Formula  Theory  Remark  Result
BaZnO2 (0001) (P3121) deposited on Al4C3 (0001) (R-3m), lattice match 2  r2SCAN+rVV10  -  work of separation per unit area 1.94 J/m2; shortest interatomic distance across the interface 1.85 Å; interface dipole -0.477 eV
Hf (10-10) (P63/mmc) deposited on Rb2ZnCl4 (011) (Pnma)  r2SCAN+rVV10  this method failed a lab check: work of separation  work of separation per unit area 1.26 J/m2
P63/mmc WSe2(0001) on Fdd2 PdF4(100), fit 2  r2SCAN+rVV10  -  work of separation per unit area 0.868 J/m2; shortest interatomic distance across the interface 2.66 Å; interface dipole -4.97 eV
Pbam PbZrO3(001) on F-43m ScNiSb(100)  r2SCAN+rVV10  -  work of separation per unit area 1.84 J/m2; shortest interatomic distance across the interface 1.86 Å; interface dipole -1.47 eV
P63/mmc Zr(0001) on P63/mmc Zr3Al3C5(0001)  r2SCAN+rVV10  -  work of separation per unit area 4.21 J/m2; shortest interatomic distance across the interface 2.57 Å; ΔΦ (film relative to the substrate) -0.167 eV
P4/mbm Nb3B2(110) on Pnma YScO3(100)  r2SCAN+rVV10  this method failed a lab check: work of separation  work of separation per unit area 2.10 J/m2
PdSe (001) (P42/mbc) deposited on WSe2 (0001) (P63/mmc)  r2SCAN+rVV10  -  work of separation per unit area 0.515 J/m2; shortest interatomic distance across the interface 2.52 Å; interface dipole 0.694 eV
V3Sn (110) (Pm-3n) deposited on Al (111) (Fm-3m), lattice match 2  r2SCAN+rVV10  -  work of separation per unit area 4.52 J/m2; shortest interatomic distance across the interface 2.53 Å; ΔΦ (film relative to the substrate) -0.260 eV
F-43m GaAs(100) on R-3m LaCuO2(01-12)  r2SCAN+rVV10  -  work of separation per unit area 0.780 J/m2; shortest interatomic distance across the interface 2.00 Å; interface dipole 1.31 eV
SrBi2O4 (100) (C2/m) deposited on AgInS2 (101) (I-42d)  r2SCAN+rVV10  -  work of separation per unit area 0.541 J/m2; shortest interatomic distance across the interface 2.12 Å; interface dipole -2.61 eV
Rb2S3 (110) (Cmc21) deposited on K2S3 (110) (Cmc21)  r2SCAN+rVV10  -  work of separation per unit area 0.582 J/m2; shortest interatomic distance across the interface 3.17 Å; interface dipole -0.384 eV
WC (10-10) (P-6m2) deposited on AuZn (100) (Pm-3m)  r2SCAN+rVV10  -  work of separation per unit area 2.86 J/m2; shortest interatomic distance across the interface 2.02 Å; ΔΦ (film relative to the substrate) 1.42 eV